- HgI2Cl in P1: r²SCAN+rVV10 m*h (19° off [1−10]) 1.5 m₀, m*h (9° off [101]) 2.0 m₀, m*h (21° off [11−1]) 15 m₀
- CsHgAsSe3 in P21/c, monoclinic: r²SCAN+rVV10 b-axis hole effective mass 1.3 m₀, mh at 13° to [100] 2.0 m₀, hole effective mass at 13° from the normal to the ab plane 6.2 m₀
- Ta2Pt3S8 in Pbam, orthorhombic: DFT-r2SCAN mh* along c 1.0 m₀, a-axis hole mass mh,a 1.2 m₀, b-axis hole effective mass 2.4 m₀
- Rb2TaSCl5 in I4mm, tetragonal: r²SCAN+rVV10 mh* (ab plane) 3.1 m₀, mh* along c 1.1 m₀
- orthorhombic lead antimonate in Ima2, orthorhombic: DFT-r2SCAN b-axis hole effective mass 1.5 m₀, mh* along c 5.9 m₀, a-axis hole mass mh,a 9.0 m₀
- Ag2Hf(PO4)2 in P-3, trigonal: DFT-r2SCAN mh* (ab plane) 8.9 m₀, mh* along c 2.5 m₀
- ordered ZrTe0.5Se1.5 in Cc, monoclinic: r²SCAN+rVV10 hole effective mass at 2° from the c axis 0.17 m₀, b-axis hole effective mass 0.29 m₀, hole eff. mass (2° from bc-plane normal) 4.3 m₀
- cobalt oxyhydroxide in R-3m, rhombohedral: r²SCAN+U mh* (ab plane) 3.0 m₀, mh* along c 2.7 m₀